DFT results

| Formula | Symmetry | Theory | Result |
|---|---|---|---|
| Cr3Pt12Al | P4/mmm | r2SCAN | elastic constant (C11) 331 GPa; elastic constant (C12) 197 GPa; elastic constant (C13) 193 GPa; elastic constant (C33) 336 GPa; elastic constant (C44) 104 GPa; elastic constant (C66) 106 GPa |
| Ta₃Ru₂Pt | Cmmm, orthorhombic | r2SCAN | electrons per atom (filled shells, Ta 5d) 3.9; band centre from the Fermi level (filled shells, Ta 5d) -2.90 eV; electrons per atom (filled shells, Ru 4d) 7.3; band centre from the Fermi level (filled shells, Ru 4d) -2.92 eV; electrons per atom (filled shells, Pt 5d) 8.8; band centre from the Fermi level (filled shells, Pt 5d) -4.27 eV |
| Ni₅Pd₄Cu₂ | P1̄, triclinic | r2SCAN | net magnetic moment 0.43 μB/atom |
| Y₆Pt₁₃Al₄ | Im3̄m, cubic | r2SCAN | electrons per atom (filled shells, Y 4d) 2.0; band centre from the Fermi level (filled shells, Y 4d) -3.27 eV; electrons per atom (filled shells, Pt 5d) 9.0; band centre from the Fermi level (filled shells, Pt 5d) -3.76 eV; electrons per atom (filled shells, Al 3p) 2.2; band centre from the Fermi level (filled shells, Al 3p) -4.05 eV |
| Nb₂V₃Mo₆ | C2/m, monoclinic | r2SCAN | bulk modulus 232 GPa |
| Sr₂MgFeO₆ | Fm3̄m, cubic | r²SCAN+U | log moment slope with log volume 0.24; hydrostatic bulk modulus 139 GPa |
| SrAg₅In | I4̄m2, tetragonal | r2SCAN | interband ε2 (0.5 eV) 123; interband ε2 (0.75 eV) 57; interband ε2 (1 eV) 35; interband ε2 (1.25 eV) 38; interband ε2 (1.5 eV) 23; interband ε2 (2 eV) 8.3 |
| Pd₁₂Au₆In | R3̄, rhombohedral | r2SCAN | electrons per atom (filled shells, In 5p) 1.9; band centre from the Fermi level (filled shells, In 5p) -3.56 eV |
| K₄ScNp₃Se₈ | R3̄m, rhombohedral | r²SCAN+rVV10 | field gradient Vzz (Sc) 0.051 ×10²¹ V/m²; field gradient's asymmetry (Sc) 0.00; quadrupole coupling size (Sc) 0.271 MHz; highest NQR line (Sc) 0.058 MHz |
| HfHTeBr | R3m, rhombohedral | r²SCAN+rVV10 | volume 20.8 Å³/atom |
| NaBiCu₂F₈ | I422, tetragonal | r²SCAN+U | formation energy -2.34 eV/atom |
| YZrAl₄ | F4̄3m, cubic | r2SCAN | absorption of a small sphere in water (400 to 700 nm) 11 μm²/μm³; absorption of a small sphere in water (700 to 1350 nm) 3.1 μm²/μm³ |